strontium palladium antimonide (SrPdSb) [P6$_3$/mmc], (11$\bar{2}$0) facet, 6.7 Å film
functional: r2SCAN
⟨d$_{NN}$⟩: 2.832 angstrom
distance between the top and bottom atomic planes of the slab: 4.682 angstrom
smallest interatomic separation: 2.547 angstrom

Fr4RbBr5 [Immm], (010) surface, 10.9 Å film
functional: HSE06
⟨d$_{NN}$⟩: 3.637 angstrom
distance between the top and bottom atomic planes of the slab: 7.426 angstrom
smallest interatomic separation: 3.506 angstrom

Mn-Pd-Ni-Ga compound MnPdNiGa [I$\bar{4}$m2], (100) facet, 5.7 Å film
functional: r2SCAN
⟨d$_{NN}$⟩: 2.515 angstrom
distance between the top and bottom atomic planes of the slab: 4.164 angstrom
smallest interatomic separation: 2.417 angstrom

Fe-Co compound FeCo$_4$ [P$\bar{3}$m1], (10$\bar{1}$1) facet, 8.5 Å film
functional: PBEsol
⟨d$_{NN}$⟩: 2.392 angstrom
distance between the top and bottom atomic planes of the slab: 7.742 angstrom
smallest interatomic separation: 2.329 angstrom